Computed values

| Formula | Symmetry | Functional | Remark | Calculated onset above band gap [eV] | Onset of direct absorption at 10 per μm [eV] | Direct absorption at 589 nm [per μm] | Efficiency of an ideal solar cell 0.5 μm thick by direct absorption [%] |
|---|---|---|---|---|---|---|---|
| KTlTeSe4 | Cm | r2SCAN+rVV10 shifted to the HSE06 gap | - | 0.28 | 1.69 | 14 | 24.4 |
| Cu2MgSnSe4 | Pmn2_1 | r2SCAN shifted to the HSE06 gap | - | 0.07 | 1.97 | 14 | 30.2 |
| CsK2Ag3P2 | R-3m | r2SCAN+rVV10 shifted to the HSE06 gap | - | 0.03 | 2.29 | 5.8 | 28.6 |
| AgInTe2 | P-4m2 | r2SCAN+rVV10 shifted to the HSE06 gap | - | 0.05 | 1.86 | 17 | 21.9 |
| RbCeMgTe3 | Cmcm | r2SCAN+rVV10 shifted to the HSE06 gap | - | 0.78 | 4.07 | 0.00 | 1.8 |
| SrCrU2N5 | Immm | r2SCAN shifted to the HSE06 gap | - | 0.26 | 1.72 | 30 | 23.6 |
| AgBi2RuO6 | R3 | r2SCAN shifted to the HSE06 gap | - | 0.08 | 1.85 | 30 | 26.3 |
| CaAcPS | R3m | r2SCAN+rVV10 shifted to the HSE06 gap | - | 0.31 | 2.15 | 7.5 | 20.1 |
| SrTbCuS3 | Cmcm | r2SCAN shifted to the HSE06 gap | 4f levels left out | 0.68 | 3.94 | 0.00 | 5.7 |
| TlAcSe2 | R-3m | r2SCAN+rVV10 shifted to the HSE06 gap | - | 0.54 | 3.63 | 0.00 | 7.4 |
| YCuTe2 | P2/m | r2SCAN+rVV10 shifted to the HSE06 gap | - | 0.63 | 1.99 | 18 | 13.4 |
| Sr3BiN | P6_3/mmc | r2SCAN shifted to the HSE06 gap+SOC | - | 0.18 | 1.74 | 18 | 21.1 |
| NaNdSe2 | R-3m | r2SCAN+rVV10 shifted to the HSE06 gap | 4f levels left out | 0.80 | 3.37 | 0.00 | 1.5 |
| CsZnAuS2 | Cmme | r2SCAN+rVV10 shifted to the HSE06 gap | - | 0.07 | 3.54 | 0.00 | 7.1 |
| BiIn2GaSe6 | C2/c | r2SCAN+rVV10 shifted to the HSE06 gap | - | 0.33 | 2.50 | 0.22 | 16.1 |
| FrHgCmSe3 | Cmcm | r2SCAN+rVV10 shifted to the HSE06 gap | - | 0.08 | 3.31 | 0.00 | 16.1 |
| Na3Bi2InS6 | C2/m | r2SCAN shifted to the HSE06 gap | - | 0.52 | 3.29 | 0.00 | 4.7 |
| RbNa2TlBr6 | R3 | r2SCAN+rVV10 shifted to the HSE06 gap | - | 0.03 | 2.89 | 0.00 | 8.4 |
| Rb2AgInAs2 | Ibam | r2SCAN+rVV10 shifted to the HSE06 gap | - | 0.10 | 2.00 | 15 | 25.4 |
| AgSeO4 | P-1 | r2SCAN shifted to the HSE06 gap | - | 0.03 | 2.15 | 0.00 | 17.9 |
| Li2LaBiSe4 | P2/m | r2SCAN+rVV10 shifted to the HSE06 gap | - | 0.66 | 3.04 | 0.00 | 7.4 |
| příbramite (CuSbSe2) | Pnma | r2SCAN+rVV10 shifted to the HSE06 gap | - | 0.12 | 1.66 | 30 | 29.5 |
| C22H30CdCl2N10O6S2 | P-1 | r2SCAN+rVV10 shifted to the HSE06 gap | - | 0.08 | 2.82 | 0.00 | 6.9 |
| ordered CsBeAs0.5P0.5 | Cm | r2SCAN+rVV10 shifted to the HSE06 gap | - | 0.43 | 2.83 | 0.00 | 7.8 |
| YCu3Te3 | R-3 | r2SCAN shifted to the HSE06 gap | - | 0.55 | 2.15 | 7.2 | 16.8 |
| LiVO2 | C2/m | r2SCAN+U shifted to the HSE06 gap | - | 0.63 | 3.01 | 0.00 | 3.3 |
| LiCuF6 | C2/c | r2SCAN shifted to the HSE06 gap | - | 0.23 | 2.65 | 0.00 | 12.0 |
| AgTeS | P1 | r2SCAN+rVV10 shifted to the HSE06 gap | - | 0.23 | 1.57 | 50 | 21.2 |
| KBa2IrO4 | I4/mmm | r2SCAN shifted to the HSE06 gap | - | 0.37 | 2.86 | 0.018 | 10.6 |
| AgCrTeO6 | Cc | r2SCAN shifted to the HSE06 gap | - | 0.04 | 1.91 | 47 | 24.9 |
| Ag9Ge2O8(NO3) | P1 | r2SCAN shifted to the HSE06 gap | - | 0.38 | 2.87 | 4.4 | 22.9 |
| BaSr5Te6 | C2/m | r2SCAN shifted to the HSE06 gap+SOC | - | 0.69 | 3.21 | 0.00 | 4.8 |